clean monoclinic HfO2(-111) slab, N atom (in C2H6N; bonded to 2 C, and to Hf of the surface) of the adsorbed product of the step SiH(NMe2)3 → SiH(NMe2)2* + NMe2*, 0.76 nm⁻² coverage by r2SCAN on r2SCAN+rVV10 geometries (remark: the product may have lower forms) => net Bader charge of the nitrogen atom in the ground state -1.29 e, atoms-in-molecules (AIM) charge on N with the core vacancy present and its charge counted -1.19 e, core-hole-induced increase in the adsorbate's Bader electron count (overestimates CT) 0.29
LaF3(0001), ligand transfer F* + SiHCl(CH3)2 → H* + SiFCl(CH3)2, which hands H to a top La atom (originally bonded to 9 F), 1.33 nm² cell by r2SCAN+rVV10 (remark: this method missed its lab check on barriers; a higher saddle may lie on the way; a lower path may exist; the barrier may be largely the molecule's release from another site; the saddle covers only a later part of the step) => barrier height measured from the adsorbed state 1.10 eV, ΔETS (relative to the separated reactants) 0.48 eV, effective barrier including desorption, defined as the largest rise from any state to a later state 1.62 eV
the reaction Rh(EtCp)(cod)* → Rh(cyclo[C(CHCH3)CHCHCHCH])(cod)* + H* on Rh(100), cod: 1,5-cyclooctadiene by r2SCAN+rVV10//rev-vdW-DF2 (remark: this method puts whole depositions too far uphill; an adsorbed state has a lower form, perhaps behind a barrier; an adsorbate's ring lies on the surface, and has nearly left its metal) => ΔEr (each adsorbed species calculated separately) -2.38 eV
molybdenite (moly disulfide) (No. 194), Ti-O pair (Ti(Mo)–O(S)), 2H polytype, at the measured lattice, charge -2, Cs symmetry, local vibrational mode: the 2nd highest of 3 by HSE06 (remark: may lie within the host's longitudinal optical band) => ν_harm 503 cm^-1
HfF4 surface with (100) orientation, ligand transfer F* + Al(CH3)3 → CH3* + AlF(CH3)2, which hands CH3 to a top Hf atom (originally bonded to 6 F; already with 1 CH3 in place of as many F), 1.52 nm² surface cell by ωB97M-V//r2SCAN+rVV10 (remark: not checked against measurements; the product has a lower form) => ΔE_rxn from the most strongly bound state found to the separated products 2.29 eV
bilayer of a-HfO2 on top of a-InGaZnO4, O atom (bonded to 3 Hf at 2.10 to 2.14 Å; 5.7 Å into the amorphous HfO2 from the interface) in a stack by HSE06 ΔSCF (remark: atoms' shifts narrowly missed their lab check; one small model of the interface) => ΔEB(O 1s) referenced to the average line position inside the a-HfO2 layer -0.01 eV
amorphous In-Ga-Zn oxide (In:Ga:Zn = 2:3:1), Zn atom (bonded to 4 O; to 5 O without the defect; 2.37 Å from the defect) at an O vacancy (charge 0; the missing O was bonded to 2 In, 1 Ga and 1 Zn; nearest metals In at 1.9 Å, Ga at 2.2 Å, Zn at 2.4 Å, In at 2.8 Å and Ga at 3.5 Å) by r2SCAN (remark: such values missed their lab check; a learned potential made the glass) => ⁶⁷Zn NQCC (C_Q) 32.0 MHz, quadrupole asymmetry parameter η 0.52
F-doped Zn2SnO4 (P4122) with 1.56% of the O sites substituted (7.7×10²⁰ cm⁻³), periodic array of neutral dopants, site beside 3 Zn and 1 Sn, at the undoped r2SCAN lattice, site symmetry 1, no SOC by TASK on r2SCAN geometries (remark: not checked against measurements; another form is close in energy, and other methods may prefer it) => doped-to-undoped band velocity ratio at the Fermi surface, corrected for supercell band folding 0.99, unfolded spectral weight at the Fermi level 98 %, F-projected weight of the band at EF 0.7 %, host band weight on the substitution site before doping (at the Fermi surface) 0.8 %